Computed values

Calculations on an In atom (neighbours O at 2.03, 2.06, 2.10 and 2.13 Å; nearest metal Zn at 3.08 Å; 2.5 Å from the defect) at an O vacancy (charge +1; the missing O was bonded to 1 In, 1 Ga and 2 Zn; nearest metals Ga at 1.8 Å, Zn at 2.0 Å, In at 2.5 Å, Zn at 2.6 Å and Ga at 3.2 Å) in a-InGaZnO (In:Ga:Zn = 1:1:4) with HSE06 on r2SCAN geometries (remark: not checked against measurements; a learned potential made the glass; this method's Ga and In couplings were 30 to 70% too small in two measured radicals; the isotropic part lacks core polarization; this form is never the stable one in HSE06) yield an isotropic hyperfine constant A_iso of ¹¹⁵In of 57.7 MHz, a ¹¹⁵In HFCC (smallest-magnitude principal component) of 53.1 MHz, a principal hyperfine parameter Aii of ¹¹⁵In (second largest in magnitude) of 53.7 MHz and an A_max(¹¹⁵In) (hyperfine principal value of largest magnitude) of 66.3 MHz. With LAK on r2SCAN geometries, we obtain for an In atom (neighbours O at 2.07, 2.13, 2.15, 2.21, 2.27 and 2.43 Å; nearest metal Ga at 2.94 Å; 4.46 Å from the defect) at an O vacancy holding one H (charge 0; as H on metal; the missing O was bonded to 2 In and 1 Ga; nearest metals In at 2.0 Å, In at 2.1 Å, In at 3.4 Å, In at 3.5 Å and In at 3.7 Å) in amorphous In-Ga-O with In:Ga = 3:1 (remark: not checked against measurements; a learned potential made the glass; the isotropic part lacks core polarization; this form is never the stable one in HSE06) an isotropic hyperfine constant A_iso of ¹¹⁵In of 34.4 MHz, a ¹¹⁵In HFCC (smallest-magnitude principal component) of 32.8 MHz, a principal hyperfine parameter Aii of ¹¹⁵In (second largest in magnitude) of 33.2 MHz and an A_max(¹¹⁵In) (hyperfine principal value of largest magnitude) of 37.3 MHz. With HSE06 on r2SCAN geometries, we obtain for an In atom (neighbours O at 2.02, 2.06, 2.06 and 2.11 Å; nearest metal Zn at 3.26 Å; 4.72 Å from the defect) at an O vacancy holding one H (charge 0; as H on metal; the missing O was bonded to 2 In and 1 Ga; nearest metals Ga at 1.8 Å, In at 2.2 Å, In at 2.4 Å, Ga at 3.3 Å and Zn at 3.3 Å) in low-density amorphous InGaZnO4 (4.75 g/cm³) (remark: not checked against measurements; a learned potential made the glass; it may ionize in a larger cell; this method's Ga and In couplings were 30 to 70% too small in two measured radicals; the isotropic part lacks core polarization; this form is never the stable one in HSE06) an isotropic hyperfine constant A_iso of ¹¹⁵In of 214 MHz, a ¹¹⁵In HFCC (smallest-magnitude principal component) of 210 MHz, a principal hyperfine parameter Aii of ¹¹⁵In (second largest in magnitude) of 210 MHz and an A_max(¹¹⁵In) (hyperfine principal value of largest magnitude) of 223 MHz. Calculations on an In atom (neighbours O at 2.08, 2.09 and 2.10 Å; nearest metal Zn at 3.19 Å; 1.75 Å from the defect) with the most spin in its sphere at an O vacancy (charge +1; the missing O was bonded to 4 In; nearest metals In at 1.7 Å, In at 2.4 Å, In at 2.5 Å, In at 2.8 Å and Zn at 3.6 Å) in amorphous In-Zn-O with In:Zn = 2:1 with LAK on r2SCAN geometries (remark: not checked against measurements; a learned potential made the glass; it may ionize in a larger cell; the isotropic part lacks core polarization; this form is never the stable one in HSE06) yield an isotropic hyperfine constant A_iso of ¹¹⁵In of 3988 MHz, a ¹¹⁵In HFCC (smallest-magnitude principal component) of 3897 MHz, a principal hyperfine parameter Aii of ¹¹⁵In (second largest in magnitude) of 3901 MHz and an A_max(¹¹⁵In) (hyperfine principal value of largest magnitude) of 4168 MHz. Calculations on an In atom (neighbours O at 2.09, 2.12, 2.14, 2.16 and 2.37 Å; nearest metal Ga at 3.08 Å; 4.77 Å from the defect) at an O vacancy holding one H (charge 0; as H on metal; the missing O was bonded to 1 In and 2 Zn; nearest metals In at 1.6 Å, Zn at 2.2 Å, Zn at 2.4 Å, Zn at 3.1 Å and Ga at 3.4 Å) in amorphous In-Ga-Zn oxide (In:Ga:Zn = 1:1:2) with r²SCAN (remark: not checked against measurements; a learned potential made the glass; it may ionize in a larger cell; this method's Ga and In couplings were 30 to 70% too small in two measured radicals; the isotropic part lacks core polarization; this form is never the stable one in HSE06) yield an isotropic hyperfine constant A_iso of ¹¹⁵In of 316 MHz, a ¹¹⁵In HFCC (smallest-magnitude principal component) of 311 MHz, a principal hyperfine parameter Aii of ¹¹⁵In (second largest in magnitude) of 312 MHz and an A_max(¹¹⁵In) (hyperfine principal value of largest magnitude) of 325 MHz. With HSE06 on r2SCAN geometries, we obtain for an In atom (neighbours O at 2.11, 2.13, 2.15 and 2.21 Å; nearest metal Zn at 2.98 Å; 2.12 Å from the defect) at an O vacancy (charge +1; the missing O was bonded to 3 In; nearest metals In at 1.9 Å, In at 2.1 Å, In at 2.7 Å, Zn at 3.2 Å and In at 3.6 Å) in a-InGaZnO (In:Ga:Zn = 3:1:1) (remark: not checked against measurements; a learned potential made the glass; this method's Ga and In couplings were 30 to 70% too small in two measured radicals; the isotropic part lacks core polarization; this form is never the stable one in HSE06) an isotropic hyperfine constant A_iso of ¹¹⁵In of 1641 MHz, a ¹¹⁵In HFCC (smallest-magnitude principal component) of 1561 MHz, a principal hyperfine parameter Aii of ¹¹⁵In (second largest in magnitude) of 1563 MHz and an A_max(¹¹⁵In) (hyperfine principal value of largest magnitude) of 1800 MHz. Calculations on an In atom (neighbours O at 2.14, 2.15, 2.16, 2.22 and 2.23 Å; nearest metal Ga at 3.00 Å; 4.3 Å from the defect) at an O vacancy (charge +1; the missing O was bonded to 1 In and 2 Ga; nearest metals In at 1.2 Å, Ga at 2.6 Å, Ga at 3.1 Å, Ga at 3.3 Å and Zn at 3.4 Å) in a-InGaZnO (In:Ga:Zn = 1:4:1) with r²SCAN (remark: not checked against measurements; a learned potential made the glass; this method's Ga and In couplings were 30 to 70% too small in two measured radicals; the isotropic part lacks core polarization; this form is never the stable one in HSE06) yield an isotropic hyperfine constant A_iso of ¹¹⁵In of 74.0 MHz, a ¹¹⁵In HFCC (smallest-magnitude principal component) of 73.5 MHz, a principal hyperfine parameter Aii of ¹¹⁵In (second largest in magnitude) of 74.0 MHz and an A_max(¹¹⁵In) (hyperfine principal value of largest magnitude) of 74.6 MHz. Calculations on an In atom (neighbours O at 2.02, 2.10, 2.16, 2.18 and 2.20 Å; nearest metal Ga at 3.04 Å; 3.14 Å from the defect) at interstitial H (charge 0; as H on metal; nearest metals Zn at 1.8 Å, Ga at 2.6 Å, Zn at 2.8 Å, In at 2.8 Å and In at 3.1 Å) in amorphous In-Ga-Zn oxide (In:Ga:Zn = 4:2:3) with LAK on r2SCAN geometries (remark: a learned potential made the glass; the structure isn't a minimum in HSE06; the isotropic part lacks core polarization; this form is never the stable one in HSE06) yield an isotropic hyperfine constant A_iso of ¹¹⁵In of -36.2 MHz, a ¹¹⁵In HFCC (smallest-magnitude principal component) of -35.2 MHz, a principal hyperfine parameter Aii of ¹¹⁵In (second largest in magnitude) of -35.5 MHz and an A_max(¹¹⁵In) (hyperfine principal value of largest magnitude) of -37.9 MHz. Calculations on an In atom (neighbours O at 2.07, 2.08 and 2.09 Å; nearest metal In at 3.20 Å; 1.69 Å from the defect) with the most spin in its sphere at an O vacancy (charge +1; the missing O was bonded to 3 In; nearest metals In at 1.7 Å, In at 2.1 Å, In at 2.7 Å, In at 3.0 Å and In at 3.5 Å) in a-InGaZnO (In:Ga:Zn = 10:1:1) with HSE06 on r2SCAN geometries (remark: not checked against measurements; a learned potential made the glass; the structure isn't a minimum in HSE06; this method's Ga and In couplings were 30 to 70% too small in two measured radicals; the isotropic part lacks core polarization; this form is never the stable one in HSE06) yield an isotropic hyperfine constant A_iso of ¹¹⁵In of 3048 MHz, a ¹¹⁵In HFCC (smallest-magnitude principal component) of 2946 MHz, a principal hyperfine parameter Aii of ¹¹⁵In (second largest in magnitude) of 2951 MHz and an A_max(¹¹⁵In) (hyperfine principal value of largest magnitude) of 3247 MHz. Calculations on an In atom (neighbours O at 2.08, 2.12, 2.15 and 2.28 Å; nearest metal Ga at 3.06 Å; 1.82 Å from the defect) with the most spin in its sphere at an O vacancy (charge +1; the missing O was bonded to 3 In; nearest metals In at 1.8 Å, In at 2.1 Å, In at 2.3 Å, In at 3.1 Å and Ga at 3.3 Å) in a-InGaZnO (In:Ga:Zn = 2:1:1) with LAK on r2SCAN geometries (remark: not checked against measurements; a learned potential made the glass; it may ionize in a larger cell; the isotropic part lacks core polarization; this form is never the stable one in HSE06) yield an isotropic hyperfine constant A_iso of ¹¹⁵In of 3250 MHz, a ¹¹⁵In HFCC (smallest-magnitude principal component) of 3177 MHz, a principal hyperfine parameter Aii of ¹¹⁵In (second largest in magnitude) of 3179 MHz and an A_max(¹¹⁵In) (hyperfine principal value of largest magnitude) of 3394 MHz. With r²SCAN, we obtain for an In atom (neighbours O at 2.07, 2.14, 2.19, 2.21, 2.22 and 2.42 Å; nearest metal Zn at 2.93 Å; 5.64 Å from the defect) at an O vacancy (charge +1; the missing O was bonded to 2 In and 2 Zn; nearest metals In at 2.0 Å, Zn at 2.1 Å, In at 2.2 Å, Zn at 2.6 Å and Ga at 3.6 Å) in a-InGaZnO (In:Ga:Zn = 5:1:6) (remark: not checked against measurements; a learned potential made the glass; this method's Ga and In couplings were 30 to 70% too small in two measured radicals; the isotropic part lacks core polarization; this form is never the stable one in HSE06) an isotropic hyperfine constant A_iso of ¹¹⁵In of 37.8 MHz, a ¹¹⁵In HFCC (smallest-magnitude principal component) of 34.9 MHz, a principal hyperfine parameter Aii of ¹¹⁵In (second largest in magnitude) of 35.3 MHz and an A_max(¹¹⁵In) (hyperfine principal value of largest magnitude) of 43.1 MHz. With LAK on r2SCAN geometries, we obtain for an In atom (neighbours O at 2.14, 2.15, 2.15, 2.15, 2.18 and 2.46 Å; nearest metal In at 3.23 Å; 3.75 Å from the defect) at interstitial H (charge 0; as H on metal; nearest metals Zn at 1.7 Å, In at 2.7 Å, In at 2.9 Å, Zn at 2.9 Å and In at 3.5 Å) in a-InGaZnO (In:Ga:Zn = 5:1:3) (remark: a learned potential made the glass; the structure isn't a minimum in HSE06; the isotropic part lacks core polarization; this form is never the stable one in HSE06) an isotropic hyperfine constant A_iso of ¹¹⁵In of -26.7 MHz, a ¹¹⁵In HFCC (smallest-magnitude principal component) of -26.2 MHz, a principal hyperfine parameter Aii of ¹¹⁵In (second largest in magnitude) of -26.7 MHz and an A_max(¹¹⁵In) (hyperfine principal value of largest magnitude) of -27.2 MHz. With r²SCAN, we obtain for an In atom (neighbours O at 2.07, 2.08, 2.13 and 2.23 Å; nearest metal In at 2.86 Å; 4.76 Å from the defect) at an O vacancy (charge +1; the missing O was bonded to 2 In and 2 Zn; nearest metals Zn at 2.1 Å, Zn at 2.2 Å, In at 2.3 Å, In at 2.6 Å and Zn at 3.3 Å) in amorphous In-Zn-O with In:Zn = 1:2 (remark: not checked against measurements; a learned potential made the glass; it may ionize in a larger cell; this method's Ga and In couplings were 30 to 70% too small in two measured radicals; the isotropic part lacks core polarization; this form is never the stable one in HSE06) an isotropic hyperfine constant A_iso of ¹¹⁵In of 1673 MHz, a ¹¹⁵In HFCC (smallest-magnitude principal component) of 1617 MHz, a principal hyperfine parameter Aii of ¹¹⁵In (second largest in magnitude) of 1621 MHz and an A_max(¹¹⁵In) (hyperfine principal value of largest magnitude) of 1780 MHz. Calculations on an In atom (neighbours O at 2.07, 2.15, 2.16, 2.20 and 2.23 Å; nearest metal Zn at 3.23 Å; 4.2 Å from the defect) at interstitial H (charge 0; as H on metal; nearest metals Zn at 1.7 Å, In at 1.9 Å, In at 2.8 Å, Zn at 2.9 Å and Zn at 3.0 Å) in amorphous In-Ga-Zn oxide (In:Ga:Zn = 3:1:2) with LAK on r2SCAN geometries (remark: a learned potential made the glass; the structure isn't a minimum in HSE06; the isotropic part lacks core polarization; this form is never the stable one in HSE06) yield an isotropic hyperfine constant A_iso of ¹¹⁵In of -102 MHz, a ¹¹⁵In HFCC (smallest-magnitude principal component) of -99.0 MHz, a principal hyperfine parameter Aii of ¹¹⁵In (second largest in magnitude) of -102 MHz and an A_max(¹¹⁵In) (hyperfine principal value of largest magnitude) of -105 MHz. With HSE06 on r2SCAN geometries, we obtain for an In atom (neighbours O at 2.08, 2.13, 2.14, 2.18 and 2.20 Å; H at 2.09 Å; nearest metal Ga at 2.91 Å; 2.09 Å from the defect) at an O vacancy holding two H (charge +1; as H2; the missing O was bonded to 2 In, 1 Ga and 1 Zn; nearest metals Zn at 2.3 Å, In at 2.3 Å, In at 2.5 Å, Ga at 2.5 Å and In at 3.3 Å) in amorphous In-Ga-Zn oxide (In:Ga:Zn = 1:2:1) (remark: not checked against measurements; a learned potential made the glass; this method's Ga and In couplings were 30 to 70% too small in two measured radicals; the isotropic part lacks core polarization; this form is never the stable one in HSE06) an isotropic hyperfine constant A_iso of ¹¹⁵In of 421 MHz, a ¹¹⁵In HFCC (smallest-magnitude principal component) of 388 MHz, a principal hyperfine parameter Aii of ¹¹⁵In (second largest in magnitude) of 389 MHz and an A_max(¹¹⁵In) (hyperfine principal value of largest magnitude) of 487 MHz. Calculations on an In atom (neighbours O at 2.07, 2.13, 2.23, 2.25, 2.26 and 2.27 Å; nearest metal Ga at 3.06 Å; 4.51 Å from the defect) at an O vacancy (charge +1; the missing O was bonded to 1 Ga and 3 Zn; nearest metals Ga at 1.8 Å, Zn at 1.9 Å, Zn at 2.1 Å, Zn at 2.6 Å and Ga at 3.1 Å) in a-InGaZnO (In:Ga:Zn = 1:3:6) with HSE06 on r2SCAN geometries (remark: not checked against measurements; a learned potential made the glass; this method's Ga and In couplings were 30 to 70% too small in two measured radicals; the isotropic part lacks core polarization; this form is never the stable one in HSE06) yield an isotropic hyperfine constant A_iso of ¹¹⁵In of 101 MHz, a ¹¹⁵In HFCC (smallest-magnitude principal component) of 97.0 MHz, a principal hyperfine parameter Aii of ¹¹⁵In (second largest in magnitude) of 97.0 MHz and an A_max(¹¹⁵In) (hyperfine principal value of largest magnitude) of 108 MHz. Calculations on an In atom (neighbours O at 2.08, 2.12, 2.16, 2.16 and 2.22 Å; nearest metal Zn at 3.03 Å; 3.17 Å from the defect) at interstitial H (charge 0; as H on metal; nearest metals Zn at 1.7 Å, In at 2.0 Å, Zn at 3.1 Å, In at 3.2 Å and Ga at 3.3 Å) in a-InGaZnO (In:Ga:Zn = 2:1:2) with HSE06 on r2SCAN geometries (remark: a learned potential made the glass; the structure isn't a minimum in HSE06; this method's Ga and In couplings were 30 to 70% too small in two measured radicals; the isotropic part lacks core polarization; this form is never the stable one in HSE06) yield an isotropic hyperfine constant A_iso of ¹¹⁵In of -54.9 MHz, a ¹¹⁵In HFCC (smallest-magnitude principal component) of -53.4 MHz, a principal hyperfine parameter Aii of ¹¹⁵In (second largest in magnitude) of -54.3 MHz and an A_max(¹¹⁵In) (hyperfine principal value of largest magnitude) of -57.0 MHz. With r²SCAN, we obtain for an In atom (neighbours O at 2.10, 2.15, 2.20, 2.21, 2.21 and 2.31 Å; nearest metal Ga at 2.88 Å; 4.53 Å from the defect) at an O vacancy (charge +1; the missing O was bonded to 2 In and 1 Ga; nearest metals Ga at 1.6 Å, In at 2.5 Å, In at 2.6 Å, Zn at 2.9 Å and Ga at 2.9 Å) in a-InGaZnO (In:Ga:Zn = 2:3:1) (remark: not checked against measurements; a learned potential made the glass; this method's Ga and In couplings were 30 to 70% too small in two measured radicals; the isotropic part lacks core polarization; this form is never the stable one in HSE06) an isotropic hyperfine constant A_iso of ¹¹⁵In of 83.8 MHz, a ¹¹⁵In HFCC (smallest-magnitude principal component) of 82.0 MHz, a principal hyperfine parameter Aii of ¹¹⁵In (second largest in magnitude) of 82.3 MHz and an A_max(¹¹⁵In) (hyperfine principal value of largest magnitude) of 86.9 MHz. Calculations on an In atom (neighbours O at 2.08, 2.10, 2.13, 2.17 and 2.21 Å; nearest metal In at 3.23 Å; 4.84 Å from the defect) at an O vacancy (charge +1; the missing O was bonded to 2 In and 1 Zn; nearest metals In at 2.0 Å, Zn at 2.1 Å, In at 2.3 Å, In at 3.1 Å and Zn at 3.8 Å) in amorphous In-Zn oxide (In:Zn = 1:1) with r²SCAN (remark: not checked against measurements; a learned potential made the glass; it may ionize in a larger cell; this method's Ga and In couplings were 30 to 70% too small in two measured radicals; the isotropic part lacks core polarization; this form is never the stable one in HSE06) yield an isotropic hyperfine constant A_iso of ¹¹⁵In of 64.2 MHz, a ¹¹⁵In HFCC (smallest-magnitude principal component) of 61.5 MHz, a principal hyperfine parameter Aii of ¹¹⁵In (second largest in magnitude) of 62.5 MHz and an A_max(¹¹⁵In) (hyperfine principal value of largest magnitude) of 68.6 MHz. Calculations on an In atom (neighbours O at 2.11, 2.12, 2.18, 2.19, 2.29 and 2.44 Å; nearest metal Ga at 2.97 Å; 2.44 Å from the defect) at an O vacancy (charge +1; the missing O was bonded to 1 In and 3 Ga; nearest metals Ga at 1.6 Å, Ga at 1.8 Å, Ga at 2.3 Å, In at 2.4 Å and Ga at 3.2 Å) in a-InGaZnO (In:Ga:Zn = 1:3:2) with r²SCAN (remark: not checked against measurements; a learned potential made the glass; this method's Ga and In couplings were 30 to 70% too small in two measured radicals; the isotropic part lacks core polarization; this form is never the stable one in HSE06) yield an isotropic hyperfine constant A_iso of ¹¹⁵In of -43.7 MHz, a ¹¹⁵In HFCC (smallest-magnitude principal component) of -41.7 MHz, a principal hyperfine parameter Aii of ¹¹⁵In (second largest in magnitude) of -43.9 MHz and an A_max(¹¹⁵In) (hyperfine principal value of largest magnitude) of -45.5 MHz. With r²SCAN, we obtain for an In atom (neighbours O at 2.08, 2.10, 2.16, 2.32 and 2.33 Å; nearest metal In at 3.21 Å; 2.06 Å from the defect) at an O vacancy (charge +1; the missing O was bonded to 3 In; nearest metals In at 1.9 Å, In at 2.1 Å, In at 2.3 Å, In at 3.4 Å and In at 3.4 Å) in amorphous In-Ga-O with In:Ga = 2:1 (remark: not checked against measurements; a learned potential made the glass; this method's Ga and In couplings were 30 to 70% too small in two measured radicals; the isotropic part lacks core polarization; this form is never the stable one in HSE06) an isotropic hyperfine constant A_iso of ¹¹⁵In of 634 MHz, a ¹¹⁵In HFCC (smallest-magnitude principal component) of 603 MHz, a principal hyperfine parameter Aii of ¹¹⁵In (second largest in magnitude) of 608 MHz and an A_max(¹¹⁵In) (hyperfine principal value of largest magnitude) of 692 MHz.